First-principles data

- LaAlIn2O6 (R-3): DFT (PBEsol) (remark: doubtful) direction-averaged hole mass m_h (harmonic mean) 1.823 m₀
- SnC2N4 (Pn-3m): DFT (PBEsol) (remark: doubtful) direction-averaged hole mass m_h (harmonic mean) 1.919 m₀
- LuAlTa2O8 (P2/m): HLE17 direction-averaged hole mass m_h (harmonic mean) 2.368 m₀
- YLuO2H2 (P-4m2): MS1 direction-averaged hole mass m_h (harmonic mean) 1.552 m₀
- Mg2SnSiO6 (C2/m): AM05 (remark: doubtful) direction-averaged hole mass m_h (harmonic mean) 1.918 m₀
- KRbLaBiSe4 (P2/m): DFT (r2SCAN) (remark: doubtful) direction-averaged hole mass m_h (harmonic mean) 0.865 m₀
- YCuOSe (P4/nmm): LDA+U direction-averaged hole mass m_h (harmonic mean) 0.498 m₀
- Cs2SnCl4Br2 (C2/m): DFT (PBEsol) (remark: doubtful) direction-averaged hole mass m_h (harmonic mean) 2.012 m₀
- Mg2Zn4S3Te3 (P3m1): SG4 direction-averaged hole mass m_h (harmonic mean) 0.342 m₀, polycrystalline shear modulus in the Voigt-Reuss-Hill approximation 18.62 GPa, Young's modulus (Voigt–Reuss–Hill average) 50.11 GPa, C11 82.79 GPa, C12 41.16 GPa
- Cd5S4Te (R3m): DFT (r2SCAN) (remark: doubtful: the gap is so narrow that the bands may be inverted) direction-averaged hole mass m_h (harmonic mean) 0.277 m₀
- La2Tl2SSe3 (P3m1): rMGGAC direction-averaged hole mass m_h (harmonic mean) 0.410 m₀
- Ba2InRh3O8 (R3m): DFT (PBEsol) (remark: doubtful) direction-averaged hole mass m_h (harmonic mean) 2.767 m₀
- CaMgGe (F-43m): DFT (PBEsol) direction-averaged hole mass m_h (harmonic mean) 1.060 m₀, polycrystalline shear modulus in the Voigt-Reuss-Hill approximation 30.74 GPa, Young's modulus (Voigt–Reuss–Hill average) 74.86 GPa, C11 98.34 GPa, C12 17.09 GPa
- CaAl2As2 (R-3m): r²SCAN-L direction-averaged hole mass m_h (harmonic mean) 0.204 m₀
- Zr2TaNb5Se12 (P1): vdW-DF-C09 (remark: doubtful) direction-averaged hole mass m_h (harmonic mean) 3.759 m₀
- InAl2Te3 (C2/m): r²SCAN+D4 direction-averaged hole mass m_h (harmonic mean) 0.495 m₀